We ran TASK on a two-dimensional (2D) nanosheet of monoclinic PbMn2Br6 [#12] (1 monolayer) and found that its net magnetization is 1.11 μB per atom.

When monoclinic Co5Rh2Ni [#8] is calculated with HSE12s (remark: doubtful: the run may have ended in a false, metastable or unconverged electronic or spin state), the net magnetization is 1.58 μB per atom.

When a sheet of MnSnSe4 [C2/m] (1 layer) is calculated with v2-sregTM, the net magnetization is 0.49 μB per atom.

We ran GGA-PBEsol on a (11-20)-oriented surface of rhombohedral Cr2TaNbC4 [#166] (t_film = 4.6 Å) and found that its net magnetization is 0.09 μB per atom.

As measured, Fe2B (I4/mcm) has a saturation moment per atom of 1.27 μB (extrapolated to 0 K). When tetragonal Fe2B is calculated with LDA, the net magnetization is 1.05 μB per atom.

When a (100)-oriented surface of tetragonal Ir2NiO6 [#136] (t_film = 6.6 Å) is calculated with LDA, the net magnetization is 0.13 μB per atom.

When a slab model of the (010) surface of FeCoSi (~7 Å thick) is calculated with GGA-PBEsol, the net magnetization is 1.01 μB per atom.

We ran PBEsol+SOC on a (110)-oriented surface of D03 Mg3Tb (t_film = 5.1 Å) and found that its net magnetization is 1.45 μB per atom.

When the (110) surface of GdCu [Pm-3m] (9.7 Å film) is calculated with r²SCAN, the net magnetization is 3.78 μB per atom.

We ran v2-sregTM on a (110)-oriented surface of tetragonal TiVC [#122] (t_film = 7.3 Å) and found that its net magnetization is 0.24 μB per atom.

We ran LDA on the (100) surface of Co4Pt4Ni [I4/mmm] (7.9 Å film) and found that its net magnetization is 1.04 μB per atom.

When WMn2Ga [P4/mmm] is calculated with r²SCAN, the net magnetization is 1.33 μB per atom.

When a (111)-oriented surface of cubic Mn8N [#225] (t_film = 16.5 Å) is calculated with GGA-PBEsol (remark: doubtful), the net magnetization is 0.20 μB per atom.

We ran HSE on Mn2FeNi [I-4m2] and found that its net magnetization is 1.96 μB per atom.

When the (0001) surface of ErH3O3 [P63/m] (3.5 Å film) is calculated with r²SCAN (remark: not the ground state), the net magnetization is 0.43 μB per atom.

When a (100) film of AgNiO2 (about 10 Å thick (on the ordered crystal's own axes)) is calculated with GGA-PBEsol, the net magnetization is 0.15 μB per atom.

When a (11-20)-oriented surface of trigonal RbNiInCl6 [#149] (t_film = 12.7 Å) is calculated with HSE, the net magnetization is 0.22 μB per atom.

We ran r²SCAN on the (11-20) surface of CoNi3 [P-6m2] (7.4 Å film) and found that its net magnetization is 1.03 μB per atom.

We ran HSE12 on a (10-10)-oriented surface of hexagonal Ta2RuFe3 [#194] (t_film = 4.1 Å) and found that its net magnetization is 1.37 μB per atom.

When a (100)-oriented surface of monoclinic Li2MnTeO6 [#5] (t_film = 4.7 Å) is calculated with r²SCAN, the net magnetization is 0.30 μB per atom.

We ran GGA-PBEsol on a slab model of the (100) surface of FeCo4Ge (thickness ≈ 15 Å, indices referred to the ordered cell, Pt substituted for the outermost Co) and found that its net magnetization is 1.09 μB per atom.

We ran HSE on Rb3CrH6 [Fm-3m] and found that its net magnetization is 0.30 μB per atom.

We ran r2SCAN+rVV10 on tetragonal RbMnCl3 [#127] (remark: not the ground state) and found that its net magnetization is 1.00 μB per atom.

We ran PBEsol+SOC on the (110) surface of TaCo2Al [Fm-3m] (4.2 Å film) and found that its net magnetization is 0.00 μB per atom.